DFT results

* CdTe8Zn7 (No. 160): PBE+D4 (remark: doubtful: it includes the strain energy of another functional's geometry) formation energy from the elements -0.41 eV per atom
* CdCuEuPd (No. 216): SevenNet-0 (machine-learned potential) formation energy from the elements -0.33 eV per atom
* KZn4BiO3 (P-6m2): MACE-MPA-0 (machine-learned potential) formation energy from the elements -1.00 eV per atom
* KNbO8Rb2 (No. 121): LDA (remark: doubtful: it includes the strain energy of another functional's geometry) formation energy from the elements -1.70 eV per atom
* AlAuLa2Se5 (No. 156): LDA (remark: doubtful: it includes the strain energy of another functional's geometry) formation energy from the elements -1.07 eV per atom
* CoGe2RhV2 (No. 31): r2SCAN formation energy from the elements -0.32 eV per atom
* F10Fe3MnRb2 (No. 2): PBE+U formation energy from the elements -2.75 eV per atom
* ZrC (P63/mmc), started as P63/mmc: PBEsol formation energy from the elements -0.79 eV per atom; vs experimental value: ZrC (B1, Fm-3m): formation enthalpy -196.6 kJ/mol (298 K)
* K2NbO6Ta (No. 160): MACE-MPA-0 (machine-learned potential) formation energy from the elements -2.71 eV per atom
* As5In8P3 (No. 38), Amm2 order with 54% unlike pairs: SevenNet-0 (machine-learned potential) formation energy from the elements -0.22 eV per atom
* Co4MoNi3 (No. 115): SCAN (remark: doubtful: it includes the strain energy of another functional's geometry) formation energy from the elements 0.03 eV per atom
* ErHgSn (F-43m): SevenNet-0 (machine-learned potential) formation energy from the elements -0.43 eV per atom
* AlAsGa3N2P (No. 8): MACE-MPA-0 (machine-learned potential) formation energy from the elements -0.38 eV per atom
* C2SiSn (No. 156), P3m1 order with 38% unlike pairs: PET-OMat-S (machine-learned potential) formation energy from the elements 0.41 eV per atom
* In3O6Sc (No. 155), R32 order with 50% unlike pairs: SevenNet-l3i5+D3(BJ) (machine-learned potential) formation energy from the elements -2.12 eV per atom
* AlGa2In2P5 (No. 5), C2 order: r2SCAN formation energy from the elements -0.48 eV per atom
* PbS4SnZn (No. 160): MACE-MPA-0 (machine-learned potential) (remark: doubtful: it includes the strain energy of another functional's geometry) formation energy from the elements -0.39 eV per atom
* Li3AuO3 (P42/mnm): PBE formation energy from the elements -1.42 eV per atom
* Cl2CrP2W (No. 187): r2SCAN (remark: doubtful: it includes the strain energy of another functional's geometry) formation energy from the elements 0.10 eV per atom
* LaO2SV (No. 123): r2SCAN (remark: doubtful: it includes the strain energy of another functional's geometry) formation energy from the elements -2.49 eV per atom
* GePdSi (No. 129): PET-OMAD-S (machine-learned potential) formation energy from the elements -0.19 eV per atom
* BiCuTe2 (No. 160): LDA formation energy from the elements 0.08 eV per atom; vs experimental value: BiCuTe2 (phase not stated): formation enthalpy -61.3 kJ/mol (298 K, EMF)
* Ag2AsCa2Sb (No. 25): PBE formation energy from the elements -0.63 eV per atom
* B3InN4 (No. 25): rev-vdW-DF2 formation energy from the elements -0.18 eV per atom